Relaxed structures from a DFT study of interstitial Cu at the (11-21) twin boundary in WC-type TaN

They can include metastable forms and reference structures, such as a clean host or a free molecule. Learned potentials proposed many of the starting structures, and made any amorphous part.

A slab (CuN88Ta88, net moment 0.5 μB), relaxed in r2SCAN with the first 20 atoms held:
177
Lattice="5.0862 6.4738 0 -5.0862 6.4738 0 0 0 41.15" pbc="T T F"
N 0.192 1.809 18.744
N -2.351 5.046 18.744
N 2.735 5.046 18.744
N 0.192 8.283 18.744
Ta -1.455 3.15 19.436
Ta -3.998 6.387 19.436
Ta 1.088 6.387 19.436
Ta -1.455 9.624 19.436
N 0.006 4.425 20.268
N -2.537 7.662 20.268
N 2.549 7.662 20.268
N 0.006 10.899 20.268
Ta 1.469 3.154 21.1
Ta -1.074 6.39 21.1
Ta 4.012 6.39 21.1
Ta 1.469 9.627 21.1
N -0.179 1.813 21.79
N -2.722 5.05 21.79
N 2.364 5.05 21.79
N -0.179 8.287 21.79
Cu 0.591 2.236 5.14
Ta -1.471 3.277 6.46
Ta -3.954 6.475 6.481
Ta 1.085 6.501 6.5
Ta -1.472 9.715 6.482
N 0.122 4.694 7.116
N 2.67 7.934 7.082
N 0.112 11.152 7.085
N -2.377 7.904 7.152
Ta 1.032 2.692 7.669
Ta -1.518 5.926 7.682
Ta 3.562 5.931 7.657
Ta 1.02 9.172 7.665
N 0.21 0.733 8.305
N -2.35 3.982 8.345
N 2.752 3.963 8.318
N 0.218 7.209 8.324
Ta -1.522 2.01 8.992
Ta -4.073 5.24 9.006
Ta 1.019 5.24 9.007
Ta -1.517 8.472 9.018
N 0.188 3.287 9.665
N -2.358 6.525 9.678
N 2.736 6.525 9.655
N 0.189 9.764 9.666
Ta 1.027 1.336 10.314
Ta -1.517 4.574 10.318
Ta 3.571 4.573 10.314
Ta 1.032 7.81 10.316
N 0.185 5.863 10.967
N -2.361 9.1 10.969
N 2.726 9.099 10.965
N 0.182 12.338 10.964
Ta 1.028 3.906 11.621
Ta -1.514 7.143 11.624
Ta 3.571 7.145 11.616
Ta 1.028 10.381 11.621
N 0.179 1.954 12.275
N -2.365 5.191 12.279
N 2.723 5.192 12.276
N 0.181 8.428 12.278
Ta -1.514 3.241 12.93
Ta -4.058 6.479 12.93
Ta 1.03 6.479 12.93
Ta -1.514 9.716 12.931
N 0.182 4.528 13.585
N -2.361 7.765 13.586
N 2.725 7.764 13.584
N 0.182 11.002 13.585
Ta 1.029 2.575 14.24
Ta -1.514 5.812 14.24
Ta 3.573 5.813 14.239
Ta 1.03 9.049 14.24
N 0.182 0.621 14.893
N -2.361 3.857 14.893
N 2.725 3.858 14.893
N 0.182 7.094 14.893
Ta 1.029 5.146 15.549
Ta -1.514 8.383 15.549
Ta 3.572 8.383 15.549
Ta 1.029 11.62 15.549
N 0.186 3.192 16.198
N -2.357 6.429 16.198
N 2.729 6.429 16.198
N 0.186 9.666 16.198
Ta -1.515 4.486 16.856
Ta -4.058 7.723 16.855
Ta 1.028 7.723 16.855
Ta -1.515 10.96 16.855
N 0.192 5.763 17.521
N -2.351 9 17.521
N 2.735 9 17.52
N 0.192 12.237 17.52
Ta 1.038 3.806 18.189
Ta -1.505 7.043 18.189
Ta 3.581 7.043 18.189
Ta 1.038 10.28 18.189
Ta -1.025 3.81 22.346
Ta -3.568 7.047 22.346
Ta 1.519 7.047 22.346
Ta -1.025 10.284 22.346
N -0.179 5.767 23.015
N -2.722 9.004 23.015
N 2.364 9.004 23.015
N -0.179 12.24 23.015
Ta 1.528 4.49 23.68
Ta -1.015 7.727 23.68
Ta 4.071 7.727 23.68
Ta 1.528 10.964 23.68
N -0.173 3.196 24.337
N -2.716 6.433 24.337
N 2.37 6.433 24.337
N -0.173 9.67 24.337
Ta -1.016 5.15 24.987
Ta -3.559 8.387 24.987
Ta 1.527 8.387 24.987
Ta -1.016 11.624 24.987
N -0.169 0.624 25.641
N -2.712 3.861 25.641
N 2.374 3.861 25.641
N -0.169 7.098 25.641
Ta -1.017 2.579 26.296
Ta -3.56 5.816 26.296
Ta 1.526 5.816 26.296
Ta -1.017 9.053 26.296
N -0.169 4.532 26.95
N -2.712 7.769 26.95
N 2.374 7.769 26.95
N -0.169 11.006 26.95
Ta 1.526 3.245 27.605
Ta -1.017 6.482 27.605
Ta 4.07 6.482 27.605
Ta 1.526 9.719 27.605
N -0.168 1.958 28.259
N -2.711 5.195 28.259
N 2.376 5.195 28.259
N -0.167 8.432 28.259
Ta -1.014 3.91 28.914
Ta -3.558 7.147 28.914
Ta 1.529 7.147 28.914
Ta -1.014 10.384 28.914
N -0.167 5.863 29.567
N -2.71 9.1 29.567
N 2.376 9.1 29.567
N -0.167 12.337 29.567
Ta -1.02 1.338 30.22
Ta -3.563 4.575 30.22
Ta 1.523 4.575 30.22
Ta -1.02 7.812 30.22
N -0.174 3.297 30.871
N -2.717 6.534 30.871
N 2.369 6.534 30.871
N -0.174 9.771 30.871
Ta 1.529 2.013 31.536
Ta -1.014 5.25 31.536
Ta 4.072 5.25 31.535
Ta 1.529 8.486 31.535
N -0.181 0.725 32.187
N -2.724 3.962 32.187
N 2.363 3.962 32.187
N -0.18 7.199 32.187
Ta -1.004 2.657 32.864
Ta -3.547 5.894 32.864
Ta 1.539 5.894 32.864
Ta -1.004 9.131 32.864
N -0.122 4.687 33.43
N -2.665 7.924 33.43
N 2.421 7.924 33.43
N -0.122 11.161 33.43
Ta 1.362 3.209 34.163
Ta -1.181 6.446 34.163
Ta 3.905 6.446 34.163
Ta 1.362 9.683 34.163
N -0.159 2.067 34.648
N -2.702 5.303 34.648
N 2.384 5.303 34.648
N -0.159 8.54 34.648

A slab (CuN88Ta88, net moment 0.5 μB), relaxed in r2SCAN with the first 20 atoms held:
177
Lattice="5.0862 6.4738 0 -5.0862 6.4738 0 0 0 41.15" pbc="T T F"
N 0.192 1.809 18.744
N -2.351 5.046 18.744
N 2.735 5.046 18.744
N 0.192 8.283 18.744
Ta -1.455 3.15 19.436
Ta -3.998 6.387 19.436
Ta 1.088 6.387 19.436
Ta -1.455 9.624 19.436
N 0.006 4.425 20.268
N -2.537 7.662 20.268
N 2.549 7.662 20.268
N 0.006 10.899 20.268
Ta 1.469 3.154 21.1
Ta -1.074 6.39 21.1
Ta 4.012 6.39 21.1
Ta 1.469 9.627 21.1
N -0.179 1.813 21.79
N -2.722 5.05 21.79
N 2.364 5.05 21.79
N -0.179 8.287 21.79
Ta -1.452 3.262 6.503
Ta -3.995 6.499 6.503
Ta 1.091 6.499 6.503
Ta -1.452 9.736 6.503
N 0.13 4.688 7.097
N -2.413 7.925 7.097
N 2.674 7.925 7.097
N 0.13 11.162 7.097
Ta 1.022 2.698 7.665
Ta -1.521 5.935 7.665
Ta 3.566 5.935 7.665
Ta 1.022 9.172 7.665
N 0.211 0.734 8.32
N -2.332 3.971 8.32
N 2.754 3.971 8.32
N 0.211 7.208 8.32
Ta -1.527 2.002 9.007
Ta -4.07 5.239 9.007
Ta 1.016 5.239 9.007
Ta -1.527 8.476 9.007
N 0.189 3.288 9.667
N -2.354 6.525 9.667
N 2.732 6.525 9.667
N 0.189 9.762 9.667
Ta 1.028 1.336 10.316
Ta -1.515 4.573 10.316
Ta 3.572 4.573 10.316
Ta 1.029 7.81 10.316
N 0.183 5.862 10.966
N -2.361 9.099 10.966
N 2.726 9.099 10.966
N 0.183 12.336 10.966
Ta 1.028 3.907 11.621
Ta -1.515 7.144 11.621
Ta 3.571 7.144 11.621
Ta 1.028 10.38 11.621
N 0.179 1.954 12.277
N -2.364 5.191 12.277
N 2.722 5.191 12.277
N 0.179 8.428 12.277
Ta -1.514 3.241 12.931
Ta -4.057 6.478 12.931
Ta 1.029 6.478 12.931
Ta -1.514 9.715 12.931
N 0.182 4.528 13.585
N -2.361 7.765 13.585
N 2.725 7.765 13.585
N 0.182 11.002 13.585
Ta 1.029 2.575 14.24
Ta -1.514 5.812 14.24
Ta 3.572 5.812 14.24
Ta 1.029 9.049 14.24
N 0.182 0.62 14.893
N -2.361 3.857 14.893
N 2.725 3.857 14.893
N 0.182 7.094 14.893
Ta 1.029 5.146 15.549
Ta -1.514 8.383 15.549
Ta 3.572 8.383 15.549
Ta 1.029 11.62 15.549
N 0.186 3.192 16.198
N -2.357 6.429 16.198
N 2.729 6.429 16.198
N 0.186 9.666 16.198
Ta -1.515 4.486 16.856
Ta -4.058 7.723 16.856
Ta 1.028 7.723 16.856
Ta -1.515 10.96 16.856
N 0.192 5.763 17.52
N -2.351 9 17.52
N 2.735 9 17.52
N 0.192 12.237 17.52
Ta 1.038 3.806 18.189
Ta -1.505 7.043 18.189
Ta 3.581 7.043 18.189
Ta 1.038 10.28 18.189
Ta -1.025 3.81 22.346
Ta -3.568 7.047 22.346
Ta 1.519 7.047 22.346
Ta -1.024 10.284 22.346
N -0.179 5.767 23.015
N -2.722 9.004 23.015
N 2.364 9.004 23.015
N -0.179 12.24 23.015
Ta 1.528 4.49 23.68
Ta -1.015 7.727 23.68
Ta 4.071 7.727 23.68
Ta 1.528 10.964 23.68
N -0.173 3.196 24.337
N -2.716 6.433 24.337
N 2.37 6.433 24.337
N -0.173 9.67 24.337
Ta -1.016 5.15 24.987
Ta -3.559 8.387 24.987
Ta 1.527 8.387 24.987
Ta -1.016 11.624 24.987
N -0.169 0.624 25.641
N -2.712 3.861 25.641
N 2.374 3.861 25.642
N -0.169 7.098 25.642
Ta -1.017 2.579 26.295
Ta -3.56 5.817 26.296
Ta 1.526 5.816 26.295
Ta -1.017 9.054 26.297
N -0.169 4.532 26.949
N 2.374 7.769 26.948
N -2.712 7.77 26.951
N -0.17 11.006 26.951
Ta 1.527 3.246 27.606
Ta -1.017 6.484 27.606
Ta 4.07 6.481 27.605
Ta 1.525 9.72 27.605
N -0.167 1.959 28.258
N -2.712 5.197 28.257
N 2.375 5.195 28.259
N -0.168 8.433 28.262
Ta -1.016 3.911 28.911
Ta -3.557 7.149 28.916
Ta 1.528 7.146 28.912
Ta -1.015 10.385 28.919
N -0.167 5.865 29.562
N -2.708 9.101 29.574
N 2.375 9.101 29.561
N -0.169 12.336 29.57
Ta -1.017 1.337 30.217
Ta -3.567 4.578 30.217
Ta 1.527 4.573 30.22
Ta -1.019 7.817 30.228
N -0.172 3.295 30.863
N -2.721 6.54 30.871
N 2.368 6.531 30.869
N -0.178 9.77 30.888
Ta 1.541 2.018 31.546
Ta -1.018 5.247 31.523
Ta 1.525 8.489 31.524
Ta 4.072 5.246 31.551
N -0.18 0.721 32.177
N -2.732 3.966 32.175
N 2.376 3.958 32.231
N -0.181 7.198 32.181
Ta -1.014 2.678 32.84
Ta 1.519 5.896 32.833
Ta -3.562 5.899 32.853
Ta -0.973 9.12 32.914
N -0.136 4.665 33.407
N 2.441 7.922 33.381
N -2.662 7.93 33.454
N -0.138 11.172 33.459
Ta 1.456 9.778 34.143
Ta 1.335 3.193 34.161
Ta -1.205 6.412 34.158
Ta 3.933 6.55 34.162
N -0.16 2.006 34.636
N -2.712 5.248 34.647
N 2.306 5.485 34.745
N -0.043 8.477 34.726
Cu 1.169 7.043 35.157
